Computed values

BaRhGe3 [I4mm], (100) surface plane, t_film = 6.8 Å by r2SCAN+D3(BJ)-ATM -> specific surface energy 0.96 J m-2
YScAs [P4/nmm], (101) surface plane, t_film = 7.2 Å by PET-OMAD-S (machine-learned potential) -> specific surface energy 1.33 J m-2
Ag2CuIn4 [C2/m], (001) surface, 5.4 Å film by r2SCAN -> specific surface energy 0.65 J m-2
AgCrTe2 [R-3m], (10-10) surface plane, t_film = 5.7 Å by MS1 (remark: doubtful: it includes the strain energy of another functional's geometry) -> specific surface energy 0.50 J m-2
FeRhS4 [P21/c], (010) surface plane, t_film = 11.0 Å by PET-OMat-S (machine-learned potential) -> specific surface energy 0.50 J m-2
K2VBr6 [C2/m], (001) surface plane, t_film = 11.8 Å by HSE06 -> specific surface energy 0.05 J m-2
KLiZnO2 [C2/m], (110) surface plane, t_film = 9.4 Å by PBEsol -> specific surface energy 0.92 J m-2
PdAuSn [I4mm], (110) surface, 12.5 Å film by HSE06 (remark: doubtful: it includes the strain energy of another functional's geometry) -> specific surface energy 0.50 J m-2
Ti2Nb2C3 [C2/m], (001) surface, 15.8 Å film by r2SCAN -> specific surface energy 2.57 J m-2
Zr2N2O [I4/mmm], (101) surface, 11.3 Å film by SevenNet-0 (machine-learned potential) -> specific surface energy 0.84 J m-2
YRu2CP [Cmcm], (100) surface plane, t_film = 5.6 Å by HSE06 (remark: doubtful: it includes the strain energy of another functional's geometry) -> specific surface energy 2.26 J m-2
RbBaBr3 [Pmmn], (100) surface plane, t_film = 7.3 Å by PBEsol -> specific surface energy 0.23 J m-2
Mg8Pt2Ni [C2/m], (110) surface plane, t_film = 4.3 Å by r2SCAN -> specific surface energy 1.04 J m-2
MoCoGe4 [Pmc21], (110) surface plane, t_film = 9.5 Å by r2SCAN -> specific surface energy 1.19 J m-2
FePd2Ni6 [C2/m], (010) surface plane, t_film = 3.6 Å by PBEsol -> specific surface energy 2.37 J m-2
Ta2Ni3 [P4/nmm], (110) surface plane, t_film = 8.9 Å by HSE06 (remark: doubtful: it includes the strain energy of another functional's geometry) -> specific surface energy 2.45 J m-2
ScZrCu4Ga2 [P-6m2], (11-20) surface plane, t_film = 10.4 Å by HSE06 (remark: doubtful: it includes the strain energy of another functional's geometry) -> specific surface energy 1.79 J m-2
ZrNiSi2 [Cmcm], (001) surface plane, t_film = 5.7 Å by SevenNet-l3i5 (machine-learned potential) -> specific surface energy 1.33 J m-2
MgGeO3 ilmenite, (10-11) surface plane, t_film = 8.2 Å by SCAN (remark: doubtful: it includes the strain energy of another functional's geometry) -> specific surface energy 1.91 J m-2
PbGe2F6 [C2/m], (010) surface plane, t_film = 6.9 Å by r2SCAN (remark: doubtful: the cells may differ in a second way, such as a distortion that only some of them made, so their differences needn't come from the stated change) -> specific surface energy 0.02 J m-2
Li5NBr2 [Immm], (010) surface plane, t_film = 12.0 Å by r2SCAN (remark: doubtful: it includes the strain energy of another functional's geometry) -> specific surface energy 0.41 J m-2
NbNiSi [P4/nmm], (100) surface, 3.5 Å film by HSE06 (remark: doubtful: it includes the strain energy of another functional's geometry) -> specific surface energy 2.70 J m-2
B-Ta2O5 [C2/c], (110) surface plane, t_film = 9.1 Å by MACE-MPA-0+D3(BJ) (machine-learned potential) -> specific surface energy 1.24 J m-2
Ba2Pt2Al [R-3m], (11-20) surface, 6.5 Å film by PBEsol -> specific surface energy 0.68 J m-2
Au2Ag3 [C2/m], (001) surface plane, t_film = 4.5 Å by MS1 (remark: doubtful: it includes the strain energy of another functional's geometry) -> specific surface energy 1.07 J m-2
NiCuAl [Cmcm], (010) surface, 17.6 Å film by HSE06 (remark: doubtful: it includes the strain energy of another functional's geometry) -> specific surface energy 2.05 J m-2
AlNbO4 [P2/c], (001) surface plane, t_film = 7.3 Å by PBEsol -> specific surface energy 1.53 J m-2
Nb2CN [Cmc21], (110) surface plane, t_film = 12.4 Å by MS-B86bl (remark: doubtful: it includes the strain energy of another functional's geometry) -> specific surface energy 2.48 J m-2
TiAl3N4 [I4/mmm], (100) surface plane, t_film = 6.2 Å by r2SCAN -> specific surface energy 1.52 J m-2
IrIn2 [I4/mcm], (101) surface, 10.7 Å film by HSE03+SOC (remark: doubtful: it includes the strain energy of another functional's geometry) -> specific surface energy 0.81 J m-2
Pd6AuIn8 [R-3], (0001) surface plane, t_film = 11.0 Å by r2SCAN -> specific surface energy 0.92 J m-2
BaCu2Al [Pmmn], (010) surface plane, t_film = 13.9 Å by PET-MAD-S 1.6 (machine-learned potential) -> specific surface energy 1.00 J m-2